Simulation summary

orthorhombic Au2 Ba1 P4 (Fddd), ε_biax = +1% in the (010) plane
functional: DFT (r2SCAN)
lowest optical phonon at the zone centre (negative if imaginary): 18.06 cm⁻¹

rhombohedral ordered Ga₀.₂Al₀.₈N (R3m)
functional: PET-OMAD-S+D3(BJ) (machine-learned potential)
lowest optical phonon at the zone centre (negative if imaginary): 107.2 cm⁻¹
mean lattice thermal conductivity at 300 K: 138.2 W/(m K)
lattice thermal conductivity across the c axis at 300 K: 173.9 W/(m K)
lattice thermal conductivity along the c axis at 300 K: 66.87 W/(m K)
mean lattice thermal conductivity at 300 K with a single isotope of each element: 143.1 W/(m K)

monoclinic Ag1 O3 Ta1 (C2/m), ε_biax = +1.6% in the (010) plane
functional: DFT (r2SCAN)
lowest optical phonon at the zone centre (negative if imaginary): 36.27 cm⁻¹
mean electronic relative permittivity: 4.664
long-wavelength refractive index (mean over directions): 2.160

cooperite (PtS), +1% strain applied along the [100] axis
functional: DFT (PBEsol)
lowest optical phonon at the zone centre (negative if imaginary): 107.2 cm⁻¹
mean lattice thermal conductivity at 300 K: 63.38 W/(m K)
lattice thermal conductivity across the c axis at 300 K: 63.88 W/(m K)
lattice thermal conductivity along the c axis at 300 K: 62.38 W/(m K)
mean lattice thermal conductivity at 300 K with a single isotope of each element: 65.96 W/(m K)

YPt2Cu3 (Imm2)
functional: DFT (PBEsol)
lowest optical phonon at the zone centre (negative if imaginary): 63.49 cm⁻¹
electron-phonon coupling constant λ: 0.178
electrons' mean free path at 300 K: 14.07 nm

hexagonal Fr1 Lu1 Se2 (P6₃/mmc)
functional: DFT (PBEsol)
lowest optical phonon at the zone centre (negative if imaginary): 30.21 cm⁻¹
mean electronic relative permittivity: 6.262
long-wavelength refractive index (mean over directions): 2.502
birefringence (extraordinary less ordinary index): -0.113

Cs2LiInCl6 (P-3m1)
functional: DFT (r2SCAN)
lowest optical phonon at the zone centre (negative if imaginary): 36.10 cm⁻¹
mean electronic relative permittivity: 2.751
long-wavelength refractive index (mean over directions): 1.659
birefringence (extraordinary less ordinary index): 0.009

rhombohedral Al5 W1 (R32), +1.2% strain applied along the [1-100] axis
functional: PET-MAD-S 1.6 (machine-learned potential)
lowest optical phonon at the zone centre (negative if imaginary): 150.3 cm⁻¹

orthorhombic Pt1 Rb2 Se2 (Immm), ε_biax = +2.4% in the (100) plane
functional: B3LYP
lowest optical phonon at the zone centre (negative if imaginary): 39.84 cm⁻¹

tetragonal ordered Cs₁.₅Rb₀.₅S (P-4m2), under 0.5 GPa pressure
functional: DFT (r2SCAN)
lowest optical phonon at the zone centre (negative if imaginary): 41.24 cm⁻¹
mean electronic relative permittivity: 3.248
long-wavelength refractive index (mean over directions): 1.802
birefringence (extraordinary less ordinary index): 0.000

RbCrS2 (R3m), -1% biaxial strain in the (10-10) plane
functional: SevenNet-l3i5 (machine-learned potential)
lowest optical phonon at the zone centre (negative if imaginary): 78.41 cm⁻¹

trigonal Hg2 Mg1 S1 Te2 (P3m1)
functional: PET-OMat-S (machine-learned potential)
lowest optical phonon at the zone centre (negative if imaginary): 18.59 cm⁻¹

hexagonal Ag1 Cd3 La2 (P-6m2), under 1.5 GPa pressure
functional: MACE-MPA-0 (machine-learned potential)
lowest optical phonon at the zone centre (negative if imaginary): 49.00 cm⁻¹

rhombohedral O3 Ru1 Ti1 (R-3)
functional: MACE-MPA-0 (machine-learned potential)
remark: doubtful: it relaxed to a cell whose proportions differ from the given one's by over 8%
lowest optical phonon at the zone centre (negative if imaginary): 118.0 cm⁻¹

orthorhombic Ge1 Si1 Ta2 Zr2 (Imma), ε_biax = +2% in the (001) plane
functional: DFT (r2SCAN)
lowest optical phonon at the zone centre (negative if imaginary): 62.81 cm⁻¹

tetragonal Ag2 As1 Cu1 Te4 (I-4)
functional: PET-OMAD-S (machine-learned potential)
lowest optical phonon at the zone centre (negative if imaginary): 21.92 cm⁻¹

rhombohedral B2 V1 (R-3m), -1.6% strain applied along the [0001] axis
functional: hybrid DFT (HSE06)
lowest optical phonon at the zone centre (negative if imaginary): 301.8 cm⁻¹

tetragonal Au2 Mn1 (I4/mmm), at the lattice parameters of TiAu₂
functional: DFT (PBEsol)
lowest optical phonon at the zone centre (negative if imaginary): 109.0 cm⁻¹

KIF2 (P63/mmc), -1.5% biaxial strain in the (10-10) plane
functional: PET-MAD-S 1.6 (machine-learned potential)
lowest optical phonon at the zone centre (negative if imaginary): -38.82 cm⁻¹

hexagonal Hf1 O4 Si1 (P6₃mc), at the lattice parameters of TiSiO₄
functional: MACE-MPA-0 (machine-learned potential)
lowest optical phonon at the zone centre (negative if imaginary): -234.9 cm⁻¹

rhombohedral As4 Ga2 In3 P1 (R3m)
functional: DFT (r2SCAN)
lowest optical phonon at the zone centre (negative if imaginary): 35.57 cm⁻¹
mean lattice thermal conductivity at 300 K: 18.04 W/(m K)
lattice thermal conductivity across the c axis at 300 K: 19.61 W/(m K)
mean lattice thermal conductivity at 300 K with a single isotope of each element: 18.16 W/(m K)

HgInPTe (R3m), +3% biaxial strain in the (10-10) plane, other dimensions held
functional: DFT (PBEsol)
lowest optical phonon at the zone centre (negative if imaginary): 34.50 cm⁻¹

KNa2Au3SbP (R3m)
functional: SOGGA
lowest optical phonon at the zone centre (negative if imaginary): 44.39 cm⁻¹

cubic Bi1 Cu1 Sn1 (F-43m)
functional: PET-OMat-S (machine-learned potential)
lowest optical phonon at the zone centre (negative if imaginary): 68.77 cm⁻¹